Computed values

| Formula | Space group | Case | Functional | Remark | Result | observed |
|---|---|---|---|---|---|---|
| ordered AlTe0.5Se0.25S0.25 | Pm, No. 6 | tin-for-aluminum substitution (site 1 of 4), under +0.5% of biaxial strain in the (100) plane (on the ordered crystal's own axes), 25% Sn | DFT (PBE) | - | a-axis lattice constant 6.769 Å; unit cell dimension b 3.997 Å; lattice constant c 9.581 Å; mean dopant-site bond length (CN = 4) 2.781 Å; lattice volume change on a per-atom basis 10.10 % | - |
| Ga5AlN3P3 | P3m1, No. 156 | oxygen-for-nitrogen substitution (next to 3 Al and 1 Ga), 1 in 9 | DFT (PBE) | - | a-axis lattice constant 3.581 Å; lattice constant c 17.42 Å; mean dopant-site bond length (CN = 4) 2.221 Å; lattice volume change on a per-atom basis 2.365 % | - |
| ScInAl2O6 | R3, No. 146 | - | DFT (PBEsol) | - | a-axis lattice constant 5.110 Å; lattice constant c 13.25 Å; density ρ 5.148 g/cc; average nearest-neighbor distance 1.925 Å; mean nearest-neighbour (NN) distance of aluminum for a coordination number of 6 1.931 Å | - |
| NiCuAl2 | P4/mmm, No. 123 | platinum-for-nickel substitution, 12.5% Pt | DFT (PBEsol) | - | a-axis lattice constant 2.913 Å; lattice constant c 5.878 Å; mean dopant-site bond length (CN = 8) 2.557 Å; lattice volume change on a per-atom basis 1.607 % | - |
| SiPBr | Ima2 | Te substituting for Br, 1 in 10 | PBE+D3(BJ) | - | a-axis lattice constant 5.786 Å; unit cell dimension b 4.795 Å; lattice constant c 11.36 Å; mean dopant-site bond length (CN = 2) 2.583 Å; lattice volume change on a per-atom basis -0.691 % | - |
| TiO2 | P6222, No. 180 | - | DFT (PBE) | - | a-axis lattice constant 5.756 Å; lattice constant c 6.324 Å; density ρ 2.192 g/cc; average nearest-neighbor distance 1.822 Å; mean nearest-neighbour (NN) distance of titanium for a coordination number of 4 1.822 Å | TiO2 (rutile, P42/mnm): density = 4.25 g/cm³ |
| vacancy-ordered double perovskite Cs2SnCl6 | - | aluminum-for-tin substitution, 1 in 4 | DFT (PBE) | - | a-axis lattice constant 10.67 Å; mean dopant-site bond length (CN = 6) 2.337 Å; lattice volume change on a per-atom basis -1.182 % | - |
| CdBiS2Br | C2/m, No. 12 | chlorine-for-sulfur substitution (4-fold site), 1 in 12 | DFT (PBE) | - | a-axis lattice constant 13.22 Å; unit cell dimension b 4.139 Å; lattice constant c 9.706 Å; mean dopant-site bond length (CN = 4) 2.915 Å; lattice volume change on a per-atom basis 1.716 % | - |
| InGaAlAs3 | P3m1, No. 156 | - | DFT (r2SCAN) | - | a-axis lattice constant 4.110 Å; lattice constant c 10.11 Å; density ρ 4.901 g/cc; average nearest-neighbor distance 2.482 Å; minimum atomic pair distance r_min 2.442 Å | - |
| Li2Mg4PtNi | R-3m | - | DFT (PBE) | - | a-axis lattice constant 4.520 Å; lattice constant c 22.12 Å | - |
| Sc2CdS4 | I41/amd, No. 141 | calcium-for-cadmium substitution, 1 in 4 | DFT (PBEsol) | - | a-axis lattice constant 7.583 Å; lattice constant c 10.75 Å; mean dopant-site bond length (CN = 4) 2.612 Å; lattice volume change on a per-atom basis 1.694 % | - |
| Ga2AsCl | Pmn21 | - | DFT (PBEsol) | doubtful: the cell's symmetry or starting geometry may have kept it from a lower structure | a-axis lattice constant 3.964 Å; unit cell dimension b 8.435 Å; lattice constant c 5.019 Å; density ρ 4.943 g/cc; average nearest-neighbor distance 2.421 Å; minimum atomic pair distance r_min 2.378 Å | - |
| ZnAl2O4 spinel | - | indium-for-aluminum substitution, 1 in 8 | DFT (r2SCAN) | - | a-axis lattice constant 8.192 Å; mean dopant-site bond length (CN = 6) 2.124 Å; lattice volume change on a per-atom basis 4.153 % | - |
| ordered Mg0.75Cd0.125Zn0.125O | P4/mmm, No. 123 | - | DFT (PBE) | - | a-axis lattice constant 4.364 Å; lattice constant c 8.680 Å | - |
| RbLaS2 | R-3m, No. 166 | lutetium-for-lanthanum substitution, 1 in 7 | DFT (r2SCAN) | - | a-axis lattice constant 4.269 Å; lattice constant c 22.98 Å; mean dopant-site bond length (CN = 6) 2.756 Å; lattice volume change on a per-atom basis -2.187 % | - |
| NaHFCl | R3m, No. 160 | - | DFT (PBE) | - | a-axis lattice constant 4.074 Å; lattice constant c 15.93 Å; density ρ 1.707 g/cc; average nearest-neighbor distance 1.604 Å; minimum atomic pair distance r_min 1.019 Å | - |